Calculated properties

SnSi5C6 [R3], -3% uniaxial strain along [0001] | DFT (r2SCAN) | harmonic average of the effective mass of holes over crystal directions 0.705 m0 | strain energy 16.36 meV/atom | applied uniaxial stress (σ > 0 for tension) -15.70 GPa
CsICl$_{6}$ [R$\bar{3}$] | DFT-PBEsol (remark: doubtful: two programs disagree under PBEsol) | harmonic average of the effective mass of holes over crystal directions 2.082 m0
ordered CaAl$_{1.5}$Ga$_{0.5}$Se$_{4}$ [Pm] | DFT (r2SCAN) | harmonic average of the effective mass of holes over crystal directions 0.635 m0
C$_{23}$H$_{12}$F$_{3}$NO$_{6}$S$_{4}$ [P$\bar{1}$] | rVV10 (remark: doubtful) | harmonic average of the effective mass of holes over crystal directions 5.540 m0